When YbIn2Se4 (Cccm) is calculated with r2SCAN+rVV10, the rms atomic displacement of ytterbium per Cartesian direction at 298 K is 0.128 angstrom, the rms atomic displacement of indium per Cartesian direction at 298 K is 0.121 angstrom and the rms atomic displacement of selenium per Cartesian direction at 298 K is 0.114 angstrom. When AgAlTe2 (I-42d) is calculated with r2SCAN meta-GGA, the large-polaron binding energy for holes is 11 meV and the large-polaron binding energy for electrons is 6 meV. When Al₂GeSe (I-42d) (at 600 kelvin) is calculated with r2SCAN meta-GGA, the 50% thermal conductivity accumulation frequency is 50 cm⁻¹ and the 90% thermal conductivity accumulation frequency is 116 cm⁻¹. We ran r2SCAN meta-GGA on VPd₂ (Immm) (at 600 kelvin) and found that its 50% thermal conductivity accumulation frequency is 94 cm⁻¹ and its 90% thermal conductivity accumulation frequency is 174 cm⁻¹. When BaCu2SnSe4 (Ama2) is calculated with r2SCAN+rVV10 and r2SCAN, the Fröhlich polaron constant α of conduction electrons is 0.392, the electron polaron binding energy E_p is 7.9 meV, the electron effective mass including polaronic renormalisation is 0.19 mₑ and the mean energy of the longitudinal polar phonons is 20 meV. When Hg₂CdTeSe₂ (Cmc2₁) is calculated with r2SCAN + SOC (remark: The undoped crystal's own electrons and holes change the coefficient by 10 μV/K or more up to 10¹⁹ per cm³ at 300 K, up to 10²⁰ at 600 K and up to 10²⁰ at 900 K, and the second set's often at heavier doping and lower temperature too. Those values, of which some even have their sign reversed, hang on the gap, and on giving electrons and holes the same relaxation time. r2SCAN usually makes a gap too narrow. HSE06 gives these bands a gap of 0.29 eV), the intrinsic carrier conc. (T = 300 K) is 6.7e+17 cm^-3, the intrinsic carrier conc. (T = 600 K) is 3e+18 cm^-3 and the intrinsic carrier conc. (T = 900 K) is 7.3e+18 cm^-3. We ran r2SCAN+rVV10 on I₂O₅ (P2₁/c) (at 300 kelvin) and found that its median free path of the heat carriers is 6.0 nm, its median phonon group velocity (heat-carrying modes) is 1.7 km/s and its thermal-conductivity-weighted median phonon lifetime is 3.9 ps. When Mg2AlCr3S8 (R-3m) is calculated with r2SCAN and HSE06, the clamped-ion dielectric permittivity ε(∞) is 6.18, the ionic contribution to the dielectric constant is 3.53, the refractive index n is 2.49, the birefringence is 0.117, the reflectivity below the band gap is 0.182 and the clamped-ion polarisability is 39.8 Å³ per formula unit.